{"compound": "cristobalite-type boron phosphate", "space_group": "I-4", "system": "using the BAsO4 cell parameters", "method": "PET-OMat-S (machine-learned potential)", "c44 [GPa]": 68.79, "νH": 0.013, "vL (polycrystal) [km/s]": 7.256, "transverse sound velocity vt of the polycrystalline aggregate [km/s]": 5.095, "θD^el [K]": 718.7}
{"compound": "Sr2InTaO6", "space_group": "C2/m", "system": "+3% biaxial strain in the (100) plane, other dimensions held", "method": "DFT (PBE)", "E(ε) − E(0) [meV/atom]": 24.20, "direction-averaged in-plane stress σip (positive for tension) [GPa]": 8.792}